First-principles data

Calculations on CuZn3 [Pmmm, No. 47] with r²SCAN yield a resistivity ρ at 300 K of 5.6 μΩ cm.
With HSE, we obtain for Cl6CrMg [R-3, No. 148] a total magnetic moment per atom of 0.25 μB per atom.
With HSE, we obtain for BiCa2P2Pb2SbSr2 [Cm, No. 8] (remark: without LO-TO splitting) a highest phonon wavenumber at q = 0 (without LO–TO splitting) of 243 cm-1.
With OFR2, we obtain for Ir3MoTi4 [I4/mmm, No. 139] a DOS within ~0.2 eV of EF of 0.538 states/eV per atom.
With HSE, we obtain for As2CoLaRu [I-4m2, No. 119] a compression modulus of 120 GPa.
With vdW-DF-cx, we obtain for VPd3Se4 [P-43m] (on the lattice of VNi3Se4) a DOS within ~0.2 eV of EF of 0.920 states/eV per atom.
Calculations on Al3InZn [Cm, No. 8] with r²SCAN yield a DOS within ~0.2 eV of EF of 0.391 states/eV per atom, a Voigt–Reuss–Hill shear modulus of 8.16 GPa, a Hill-averaged Young's modulus of 23.44 GPa, a ν (Hill average) of 0.437, a longitudinal sound velocity vl (polycrystalline) of 4.017 km/s and a transverse sound velocity vt of the polycrystalline aggregate of 1.346 km/s.
With HSE, we obtain for Cd3Se4Zn [R3m, No. 160] a calculated bandgap energy of 1.55 eV.
With rev-vdW-DF2, we obtain for MgV2S4 [C2/m] (on the lattice of MgV2Se4) a DOS within ~0.2 eV of EF of 0.411 states/eV per atom, a near-EF spin polarization of 60.31 % and a highest spin magnetic moment among all atomic sites of 1.820 μ_B.
Calculations on rhombohedral perovskite praseodymium aluminate with GGA-PBEsol yield a total magnetic moment per atom of 0.40 μB per atom.
Calculations on BaO4Sr [Amm2, No. 38] with GGA-PBEsol yield a calculated density of 4.263 g/cm³, a mean NN distance of 1.826 Å, a mean bond length at the Sr site for 8-fold coordination of 2.591 Å and a mean bond length at the Ba site for 8-fold coordination of 2.620 Å.
Calculations on Mg3N3Ta [Cmcm, No. 63] with MACE-MPA-0 (machine-learned potential) (remark: without LO-TO splitting) yield a highest phonon wavenumber at q = 0 (without LO–TO splitting) of 786 cm-1.
With WC, we obtain for Ga2InN4Y [I-4, No. 82] a directionally averaged hole effective mass (harmonic mean) of 1.282 mₑ.
With r²SCAN, we obtain for HgSeSn3Te3 [Amm2, No. 38] (at the lattice parameters of PbSn3Te3Se) a mean NN distance of 2.939 Å and a mean distance between the mercury site and the 6 closest atoms of 3.247 Å.
Calculations on CdHgSTe3Zn2 [Amm2, No. 38] with GGA-PBEsol yield a volume per atom of 28.6 Å³/atom.
Calculations on AsGa3P2 [I-4m2, No. 119] ((001) in-plane biaxial strain of -3%, no out-of-plane cell relaxation) with v2-sregTM yield a calculated bandgap energy of 1.30 eV.
With SevenNet-0 (machine-learned potential), we obtain for ScTaP2 [P4/mmm] a lowest Γ-point phonon frequency excluding acoustic modes (imaginary reported as negative) of -33.97 cm-1.
With DD-r2SCANH, we obtain for AlBaGaS4 [P4/nbm, No. 125] a calculated minimum vertical band gap of 5.040 eV.
With HSE, we obtain for beta-cobalt aluminide a volume per atom of 11.1 Å³/atom.
Calculations on NaYSeTe [I212121] (+1.6% biaxial strain in the (001) plane) with GGA-PBEsol yield a lowest Γ-point phonon frequency excluding acoustic modes (imaginary reported as negative) of 46.38 cm-1, an average high-frequency dielectric constant of 6.343 and a mean long-wavelength refractive index of 2.518.
With PET-MAD-S 1.6 (machine-learned potential), we obtain for Cl3Pb [Fm-3m, No. 225] a volume per atom of 38.8 Å³/atom.
Calculations on MgSe4Tl2 [P-42m, No. 111] with r²SCAN yield a lowest Γ-point phonon frequency excluding acoustic modes (imaginary reported as negative) of 35.04 cm-1, a Tr(κL)/3 at 300 K of 3.011 W/(m·K), a κL (⊥ c, 300 K) of 3.352 W/(m·K) and a lattice thermal conductivity (κxx + κyy + κzz)/3 at 300 K with one isotope per element of 3.041 W/(m·K).
Calculations on Ag2GeHgSe4 [I-42m, No. 121] (at the lattice parameters of K2HgGeSe4) with GGA-PBEsol yield a calculated bandgap energy of 0.00 eV.
With HSE, we obtain for WMoTiC3 [P-6] a volume per atom of 10.3 Å³/atom.